Computed values

We ran RPBE//rev-vdW-DF2 on CH2 on Ru(0001) precovered with 1.3 ethylbenzene molecules per nm² (1.59 nm² cell, PhEt: ethylbenzene) (remark: the same calculation in rev-vdW-DF2 missed its lab check on clean surfaces; the clean surface's cell may differ in width) and found that its change in adsorption energy from the clean surface (positive if weaker) is 0.07 eV.